GaInO4Zn (space group P2/m, #10), O_i–Mg_Zn center, cation-ordered phase, lowest-total-energy configuration at each defect charge / DD-r2SCAN (remark: the pair may not be bound; not checked against measurements) / lowest eigenvalue of the elastic dipole tensor in charge state 0 (positive for lattice expansion): 6.0 eV / middle principal value of the elastic dipole tensor P_ij at q = 0 (positive = expands the crystal): 10.2 eV / P_1 in the 0 charge state (elastic dipole principal values ordered P_1 ≥ P_2 ≥ P_3, positive for dilatation of the crystal): 13.6 eV
sapphire (Al2O3), V_O–Cl_O center, most stable configuration on the diffusion path / HSE (remark: a rival form or path lies close; the pair may not be bound; not checked against measurements) / lowest diagonal component of the elastic dipole tensor in its principal axes, for charge state +3 and a Fermi level at the valence band edge (positive if it swells the crystal): 12.1 eV / intermediate principal value of the elastic dipole tensor (positive = expansive) for charge state +3, Fermi level at the VBM: 18.6 eV / largest principal elastic dipole component, q = +3, Fermi level referenced to and set at the VBM (positive sign for lattice dilation): 52.2 eV
ordered Hf0.5Zr0.5O2 (space group Pc, #7), C_O–Al_Hf center, ordered alloy, lowest-energy configuration for each charge state / r²SCAN (remark: not checked against measurements) / lowest diagonal component of the elastic dipole tensor in its principal axes, for charge state +3 and a Fermi level at the valence band edge (positive if it swells the crystal): 1.7 eV / intermediate principal value of the elastic dipole tensor (positive = expansive) for charge state +3, Fermi level at the VBM: 6.8 eV / largest principal elastic dipole component, q = +3, Fermi level referenced to and set at the VBM (positive sign for lattice dilation): 10.3 eV
wurtzite AlN (space group P63mc), Li on Al's site next to O on N's site, in its lowest form at each charge / HSE (remark: the spin is unsure; not checked against measurements) / lowest diagonal component of the elastic dipole tensor in its principal axes, for charge state +1 and a Fermi level at the valence band edge (positive if it swells the crystal): -0.7 eV / intermediate principal value of the elastic dipole tensor (positive = expansive) for charge state +1, Fermi level at the VBM: 2.9 eV / largest principal elastic dipole component, q = +1, Fermi level referenced to and set at the VBM (positive sign for lattice dilation): 8.0 eV
beta-N4Si3 (space group P6_3/m, #176), O_i–O_N center, energetically preferred configuration in each charge state / HSE (remark: not checked against measurements) / lowest diagonal component of the elastic dipole tensor in its principal axes, for charge state -3 and a Fermi level at the valence band edge (positive if it swells the crystal): -1.1 eV / intermediate principal value of the elastic dipole tensor (positive = expansive) for charge state -3, Fermi level at the VBM: 5.0 eV / largest principal elastic dipole component, q = -3, Fermi level referenced to and set at the VBM (positive sign for lattice dilation): 21.0 eV
Si, point defect Ca_i, energetically preferred configuration in each charge state / HSE / lowest diagonal component of the elastic dipole tensor in its principal axes, for charge state +1 and a Fermi level at the valence band edge (positive if it swells the crystal): 12.7 eV / intermediate principal value of the elastic dipole tensor (positive = expansive) for charge state +1, Fermi level at the VBM: 13.0 eV / largest principal elastic dipole component, q = +1, Fermi level referenced to and set at the VBM (positive sign for lattice dilation): 13.0 eV
monoclinic Ga2O3, V_Ga–In_Ga center, energetically preferred configuration in each charge state / DD-r2SCAN (remark: the supercell may bias an open shell's anisotropy; not checked against measurements) / lowest diagonal component of the elastic dipole tensor in its principal axes, for charge state -1 and a Fermi level at the valence band edge (positive if it swells the crystal): 1.0 eV / intermediate principal value of the elastic dipole tensor (positive = expansive) for charge state -1, Fermi level at the VBM: 7.4 eV / largest principal elastic dipole component, q = -1, Fermi level referenced to and set at the VBM (positive sign for lattice dilation): 13.0 eV
4H-SiC (space group P63mc), Ni on Si's site, in its lowest form at each charge / r²SCAN (remark: not checked against measurements) / lowest diagonal component of the elastic dipole tensor in its principal axes, for charge state -1 and a Fermi level at the valence band edge (positive if it swells the crystal): 2.4 eV / intermediate principal value of the elastic dipole tensor (positive = expansive) for charge state -1, Fermi level at the VBM: 2.4 eV / largest principal elastic dipole component, q = -1, Fermi level referenced to and set at the VBM (positive sign for lattice dilation): 7.0 eV
HfO2 (space group Pca21), La on Hf's site, in its lowest form at each charge / HSE (remark: not checked against measurements) / lowest diagonal component of the elastic dipole tensor in its principal axes, for charge state -1 and a Fermi level at the valence band edge (positive if it swells the crystal): 15.7 eV / intermediate principal value of the elastic dipole tensor (positive = expansive) for charge state -1, Fermi level at the VBM: 19.0 eV / largest principal elastic dipole component, q = -1, Fermi level referenced to and set at the VBM (positive sign for lattice dilation): 25.5 eV
GaN, H_i–B_Ga center, energetically preferred configuration in each charge state / DD-r2SCAN (remark: not checked against measurements) / lowest diagonal component of the elastic dipole tensor in its principal axes, for charge state +1 and a Fermi level at the valence band edge (positive if it swells the crystal): -13.6 eV / intermediate principal value of the elastic dipole tensor (positive = expansive) for charge state +1, Fermi level at the VBM: -9.5 eV / largest principal elastic dipole component, q = +1, Fermi level referenced to and set at the VBM (positive sign for lattice dilation): 5.5 eV
monoclinic O2Zr, V_O–N_O center, energetically preferred configuration in each charge state / HSE (remark: not checked against measurements) / lowest diagonal component of the elastic dipole tensor in its principal axes, for charge state -1 and a Fermi level at the valence band edge (positive if it swells the crystal): -1.9 eV / intermediate principal value of the elastic dipole tensor (positive = expansive) for charge state -1, Fermi level at the VBM: 0.0 eV / largest principal elastic dipole component, q = -1, Fermi level referenced to and set at the VBM (positive sign for lattice dilation): 5.2 eV
Ta (space group Im-3m, #229), point defect O_i, most stable configuration on the diffusion path / r²SCAN (remark: the same calculation in PBEsol missed its lab check) / minimum principal component of the elastic dipole tensor (positive = expansive): 5.4 eV / intermediate principal elastic dipole component (sign convention: positive = expansive): 5.4 eV / elastic dipole tensor, max. principal value (> 0 for expansion): 13.3 eV
Ge, point defect O_Ge, energetically preferred configuration in each charge state / r²SCAN / lowest eigenvalue of the elastic dipole tensor in charge state 0 (positive for lattice expansion): -10.4 eV / middle principal value of the elastic dipole tensor P_ij at q = 0 (positive = expands the crystal): -10.4 eV / P_1 in the 0 charge state (elastic dipole principal values ordered P_1 ≥ P_2 ≥ P_3, positive for dilatation of the crystal): 3.9 eV
bixbyite In2O3 (space group Ia-3, #206), point defect Mg_i, most stable configuration on the diffusion path / GGA-PBEsol (remark: not checked against measurements) / lowest diagonal component of the elastic dipole tensor in its principal axes, for charge state +2 and a Fermi level at the valence band edge (positive if it swells the crystal): 6.7 eV / intermediate principal value of the elastic dipole tensor (positive = expansive) for charge state +2, Fermi level at the VBM: 6.7 eV / largest principal elastic dipole component, q = +2, Fermi level referenced to and set at the VBM (positive sign for lattice dilation): 10.6 eV
rutile GeO2, point defect N_O, energetically preferred configuration in each charge state / HSE (remark: the supercell may bias an open shell's anisotropy; not checked against measurements) / lowest eigenvalue of the elastic dipole tensor in charge state 0 (positive for lattice expansion): 2.4 eV / middle principal value of the elastic dipole tensor P_ij at q = 0 (positive = expands the crystal): 3.8 eV / P_1 in the 0 charge state (elastic dipole principal values ordered P_1 ≥ P_2 ≥ P_3, positive for dilatation of the crystal): 4.4 eV
Si2N2O (space group Cmc21), F on O's site next to interstitial H, in its lowest form at each charge / DD-r2SCAN (remark: not checked against measurements) / lowest diagonal component of the elastic dipole tensor in its principal axes, for charge state -2 and a Fermi level at the valence band edge (positive if it swells the crystal): -7.1 eV / intermediate principal value of the elastic dipole tensor (positive = expansive) for charge state -2, Fermi level at the VBM: 5.6 eV / largest principal elastic dipole component, q = -2, Fermi level referenced to and set at the VBM (positive sign for lattice dilation): 10.5 eV
InP, H_i–V_In center, energetically preferred configuration in each charge state / HSE / lowest diagonal component of the elastic dipole tensor in its principal axes, for charge state -2 and a Fermi level at the valence band edge (positive if it swells the crystal): -6.7 eV / intermediate principal value of the elastic dipole tensor (positive = expansive) for charge state -2, Fermi level at the VBM: -4.9 eV / largest principal elastic dipole component, q = -2, Fermi level referenced to and set at the VBM (positive sign for lattice dilation): -4.9 eV
B31 NiSi, V_Ni–Zr_Ni center, most stable configuration on the diffusion path / r²SCAN (remark: a rival form or path lies close; not checked against measurements) / minimum principal component of the elastic dipole tensor (positive = expansive): 2.6 eV / intermediate principal elastic dipole component (sign convention: positive = expansive): 6.9 eV / elastic dipole tensor, max. principal value (> 0 for expansion): 15.8 eV
hexagonal La2O3, point defect N_i, most stable configuration on the diffusion path / HSE (remark: not checked against measurements) / lowest diagonal component of the elastic dipole tensor in its principal axes, for charge state +3 and a Fermi level at the valence band edge (positive if it swells the crystal): 8.1 eV / intermediate principal value of the elastic dipole tensor (positive = expansive) for charge state +3, Fermi level at the VBM: 8.9 eV / largest principal elastic dipole component, q = +3, Fermi level referenced to and set at the VBM (positive sign for lattice dilation): 19.7 eV
hexagonal close-packed Ti, point defect Si_Ti / GGA-PBEsol (remark: this method missed its lab check) / minimum principal component of the elastic dipole tensor (positive = expansive): -5.0 eV / intermediate principal elastic dipole component (sign convention: positive = expansive): -4.8 eV / elastic dipole tensor, max. principal value (> 0 for expansion): -4.8 eV
Ir, point defect He_i, most stable configuration on the diffusion path / r²SCAN (remark: the same calculation in PBEsol missed its lab check) / minimum principal component of the elastic dipole tensor (positive = expansive): 12.0 eV / intermediate principal elastic dipole component (sign convention: positive = expansive): 17.0 eV / elastic dipole tensor, max. principal value (> 0 for expansion): 24.0 eV
MgO, point defect S_O, energetically preferred configuration in each charge state / DD-r2SCAN (remark: the supercell may bias an open shell's anisotropy; not checked against measurements) / lowest diagonal component of the elastic dipole tensor in its principal axes, for charge state +1 and a Fermi level at the valence band edge (positive if it swells the crystal): 12.7 eV / intermediate principal value of the elastic dipole tensor (positive = expansive) for charge state +1, Fermi level at the VBM: 18.1 eV / largest principal elastic dipole component, q = +1, Fermi level referenced to and set at the VBM (positive sign for lattice dilation): 22.9 eV
rhombohedral AlLaO3, point defect V_O, energetically preferred configuration in each charge state / HSE (remark: rough, as the host's stress is far from linear; not checked against measurements) / lowest eigenvalue of the elastic dipole tensor in charge state 0 (positive for lattice expansion): -4.7 eV / middle principal value of the elastic dipole tensor P_ij at q = 0 (positive = expands the crystal): -0.1 eV / P_1 in the 0 charge state (elastic dipole principal values ordered P_1 ≥ P_2 ≥ P_3, positive for dilatation of the crystal): 0.2 eV
alpha-quartz O2Si, point defect As_Si, energetically preferred configuration in each charge state / r²SCAN (remark: not checked against measurements) / lowest diagonal component of the elastic dipole tensor in its principal axes, for charge state +1 and a Fermi level at the valence band edge (positive if it swells the crystal): -2.5 eV / intermediate principal value of the elastic dipole tensor (positive = expansive) for charge state +1, Fermi level at the VBM: -1.6 eV / largest principal elastic dipole component, q = +1, Fermi level referenced to and set at the VBM (positive sign for lattice dilation): -0.3 eV